Computed values

## Cd1 H2 O8 Se2 in P2₁/c, monoclinic
r2SCAN results
NN H–O separation: 0.99 Å
NN Se–O separation: 1.61 Å
NN Cd–O separation: 2.25 Å

## B6 Co12 La1 in R3̄m, rhombohedral
r2SCAN results
magnetization: 0.59 T
spin polarization ratio at the Fermi level: -26 %
experiment: saturation moment per atom 0.285 μB (5 K, at 5 T)

## K1 Mg1 O4 P1 in P2₁/c, monoclinic
r2SCAN results
shear modulus: 23.4 GPa
Young's modulus: 60.9 GPa
Poisson ratio: 0.30
density ρ: 2.55 g/cm³
B: 49.7 GPa
A_U: 0.30

## Co5 Mg1 Zr4 in P4/mmm, tetragonal
r2SCAN results
per-atom electron population of the occupied Zr(4d) states: 3.2
DOS-weighted average of E − E_F over occupied Zr 4d states: -2.44 eV
per-atom electron population of the occupied Co(3d) states: 7.8
DOS-weighted average of E − E_F over occupied Co 3d states: -2.31 eV

## Al1 Ba1 Ce1 S4 in P2₁/m, monoclinic
r²SCAN+rVV10 shifted to the HSE06 gap results
threshold energy for direct absorption of 1 per micrometer: 2.89 eV
computed offset of the absorption onset above the band gap: 0.28 eV
threshold energy for direct absorption of 10 per micrometer: 4.87 eV
α_direct at λ = 589 nm: 0.00 per μm
ideal PCE at 0.5 μm absorber thickness (direct transitions only): 3.1 %

## Cl8 Na3 Sn1 Tl3 in R3̄m, rhombohedral
r²SCAN+rVV10 results
avg. Bader vol. (Na): 9.3 Å3
avg. Bader vol. (Tl): 31.5 Å3
avg. Bader vol. (Sn): 22.0 Å3
avg. Bader vol. (Cl): 33.5 Å3

## Cl8 Co2 K1 Mg1 in P1̄, triclinic
HSE06 results
computed minimum direct band gap: 0.44 eV

## Bi2 Fe1 O6 Sn1 in P2₁/c, monoclinic
HSE06 results
computed electronic band gap: 2.94 eV

## Pb2O(CO3) in P212121
r2SCAN results
computed electronic band gap: 3.88 eV

## C1 F2 Gd1 Y1 in P3m1, trigonal
r2SCAN results
avg. Bader vol. (Gd): 15.7 Å3
avg. Bader vol. (Y): 13.5 Å3
avg. Bader vol. (C): 20.1 Å3
avg. Bader vol. (F): 13.0 Å3

## Ho2Au2Sn in P42/mnm
r2SCAN results
shear modulus: 39.4 GPa
Young's modulus: 103 GPa
Poisson ratio: 0.31
density ρ: 12.3 g/cm³
B: 89.3 GPa
A_U: 0.36

## Mg1 Ti1 in Cmme, orthorhombic
r2SCAN results
wavelength of the reflectance dip: 480 nm
reflectivity at the bottom of the spectral dip: 62 %

## Mn3Co3Ga2 in Pmmm
r2SCAN results
L*: 78
CIE a*: 0.00
b* coordinate in CIELAB colour space: 1
CIELAB chroma C*: 1

## F6 Fr2 K1 Zn1 in Fm3̄m, cubic
r2SCAN results
reflectivity at 450 nm: 16 %
reflectivity at 550 nm: 16 %
reflectivity at 633 nm: 8 %
reflectivity at 650 nm: 8 %

## Ag1 Mg2 Pd1 in P4/mmm, tetragonal
r2SCAN results
average Bader charge of Mg: 1.57 e
average Bader charge of Pd: -1.82 e
average Bader charge of Ag: -1.32 e

## Au3 Ca2 Ge2 In4 in Cmmm, orthorhombic
r2SCAN results
L*: 80
CIE a*: -2
b* coordinate in CIELAB colour space: -2
CIELAB chroma C*: 3